{"compound": "Sc3CoAl4", "space_group": "Im-3m, cubic", "method": "PBEsol+SOC", "remark": "doubtful: it includes the strain energy of another functional's geometry", "energy of mixing from ScAl and CoAl in the Pm-3m structure [meV/atom]": 255.1}